DFT results

Task: estimate the ωB97M-V//ωB97X-D3(BJ) result for gaseous RuI2 (name: ruthenium diiodide).
Answer: E(anion, optimized) − E(anion, neutral geometry) -0.09 eV

Q: What does ωB97M-V//ωB97X-D3(BJ) give for gaseous CrS3 (name: chromium trisulfide) (remark: spin-contaminated; not a one-electron transition, so may not be a spectrum's first strong band)?
A: The E(anion, optimized) − E(anion, neutral geometry) is -0.17 eV.

Q: What does ωB97M-V//ωB97X-D3(BJ) give for gaseous AlCl3(C2H4) (name: trichloro(ethylene)aluminium)?
A: The E(anion, optimized) − E(anion, neutral geometry) is -1.68 eV.

Q: What does ωB97M-V//ωB97X-D3(BJ) give for gaseous IrF(NH2) (name: amidofluoroiridium) (remark: a ground state's spin is unsure; spin-contaminated)?
A: The E(anion, optimized) − E(anion, neutral geometry) is -0.40 eV.

Task: estimate the ωB97M-V//ωB97X-D3(BJ) result for gaseous ZrCpF (name: (cyclopentadienyl)fluorozirconium) (remark: a ground state's spin is unsure).
Answer: E(anion, optimized) − E(anion, neutral geometry) -0.02 eV

Q: What does ωB97M-V//ωB97X-D3(BJ) give for gaseous TaMeCl3 (name: trichloro(methyl)tantalum) (remark: a ground state's spin is unsure)?
A: The E(anion, optimized) − E(anion, neutral geometry) is -0.27 eV.

Q: What does ωB97M-V//ωB97X-D3(BJ) give for gaseous Fe(CO)3(SMe2) (name: tricarbonyl(dimethyl sulfide)iron) (remark: a ground state's spin is unsure; spin-contaminated)?
A: The E(anion, optimized) − E(anion, neutral geometry) is -0.47 eV.

Q: What does ωB97M-V//ωB97X-D3(BJ) give for gaseous BHI (name: hydridoiodoboron) (remark: spin-contaminated)?
A: The E(anion, optimized) − E(anion, neutral geometry) is -0.65 eV.

Q: What does ωB97M-V//ωB97X-D3(BJ) give for gaseous FeO(OH) (name: hydroxooxoiron) (remark: a ground state's spin is unsure)?
A: The E(anion, optimized) − E(anion, neutral geometry) is -0.13 eV.

Task: estimate the ωB97M-V//ωB97X-D3(BJ) result for gaseous Mo(NtBu)2H (name: bis(tert-butylimido)hydridomolybdenum) (remark: a ground state's spin is unsure; spin-contaminated; lacks the spin-orbit correction).
Answer: E(anion, optimized) − E(anion, neutral geometry) -0.40 eV

Q: What does ωB97M-V//ωB97X-D3(BJ) give for gaseous Nb(O)Me2 (name: dimethyloxoniobium) (remark: a ground state's spin is unsure)?
A: The E(anion, optimized) − E(anion, neutral geometry) is -0.19 eV.

Task: estimate the ωB97M-V//ωB97X-D3(BJ) result for gaseous FeH(CO) (name: carbonylhydridoiron) (remark: spin-contaminated).
Answer: E(anion, optimized) − E(anion, neutral geometry) -0.14 eV

Task: estimate the ωB97M-V//ωB97X-D3(BJ) result for gaseous Ru(OH)3 (name: trihydroxoruthenium) (remark: a ground state's spin is unsure).
Answer: E(anion, optimized) − E(anion, neutral geometry) -0.16 eV

Q: What does ωB97M-V//ωB97X-D3(BJ) give for gaseous YCp2 (name: bis(cyclopentadienyl)yttrium) (remark: spin-contaminated)?
A: The E(anion, optimized) − E(anion, neutral geometry) is -0.09 eV.

Task: estimate the ωB97M-V//ωB97X-D3(BJ) result for gaseous GaCl(NEtMe) (name: chloro(ethylmethylamido)gallium).
Answer: E(anion, optimized) − E(anion, neutral geometry) -0.72 eV

Q: What does ωB97M-V//ωB97X-D3(BJ) give for gaseous Co(NH2)2 (name: diamidocobalt) (remark: not a one-electron transition, so may not be a spectrum's first strong band)?
A: The E(anion, optimized) − E(anion, neutral geometry) is -0.06 eV.

Q: What does ωB97M-V//ωB97X-D3(BJ) give for gaseous Ti(C5Me5)(OMe) (name: methoxo(pentamethylcyclopentadienyl)titanium) (remark: a ground state's spin is unsure; spin-contaminated; more diffuse functions might bind the anion more)?
A: The E(anion, optimized) − E(anion, neutral geometry) is -0.05 eV.

Q: What does ωB97M-V//ωB97X-D3(BJ) give for gaseous AlMe(acac) (name: (acetylacetonato)(methyl)aluminium) (remark: a ground state's spin is unsure)?
A: The E(anion, optimized) − E(anion, neutral geometry) is -0.33 eV.

Task: estimate the ωB97M-V//ωB97X-D3(BJ) result for gaseous In(NMe2) (name: (dimethylamido)indium) (remark: more diffuse functions might bind the anion more).
Answer: E(anion, optimized) − E(anion, neutral geometry) -0.05 eV

Q: What does ωB97M-V//ωB97X-D3(BJ) give for gaseous Pt(OH)2 (name: dihydroxoplatinum) (remark: a ground state's spin is unsure)?
A: The E(anion, optimized) − E(anion, neutral geometry) is -0.28 eV.

Q: What does ωB97M-V//ωB97X-D3(BJ) give for gaseous MoF2(NH2) (name: amidodifluoromolybdenum) (remark: a ground state's spin is unsure)?
A: The E(anion, optimized) − E(anion, neutral geometry) is -0.05 eV.

Q: What does ωB97M-V//ωB97X-D3(BJ) give for gaseous MoCl5(NHtBu) (name: (tert-butylamido)pentachloromolybdenum) (remark: the neutral has a lower form)?
A: The E⁻(R_anion) − E⁻(R_neutral) for an anion made of weakly interacting fragments is -1.04 eV.

Task: estimate the ωB97M-V//ωB97X-D3(BJ) result for gaseous TiCl3(StBu) (name: (tert-butanethiolato)trichlorotitanium).
Answer: E(anion, optimized) − E(anion, neutral geometry) -0.45 eV

Q: What does ωB97M-V//ωB97X-D3(BJ) give for gaseous Zn(NiPr2) (name: (diisopropylamido)zinc)?
A: The E(anion, optimized) − E(anion, neutral geometry) is -0.21 eV.

Task: estimate the ωB97M-V//ωB97X-D3(BJ) result for gaseous MoO2Cl(NEt2) (name: chloro(diethylamido)dioxomolybdenum).
Answer: E(anion, optimized) − E(anion, neutral geometry) -0.93 eV